1. rocksalt CaO with 8 Ca replaced by Sr in a supercell of 16 formula units, SQS, no configurational averaging, zero stress, space group: P1, pseudocubic axes: a ≤ b ≤ c: PBEsol (remark: not checked against measurements; includes local shifts around the defects) mean Ca polar displacement along the a axis 0.001 Å, average polar shift of Ca in the b direction 0.000 Å, average Ca polar off-centering along c 0.000 Å, ionic polarization calculated from formal charges 0.1 μC cm⁻²